DFT results

## RbCaAs in P4/nmm, #129
diffusion Monte Carlo on cohesion (with LDA's fixed nodes) results
diffusion Monte Carlo cohesive energy: 2.85 eV per atom

## KMgP in P4/nmm, #129
diffusion Monte Carlo on cohesion (with LDA's fixed nodes) results
diffusion Monte Carlo cohesive energy: 2.73 eV per atom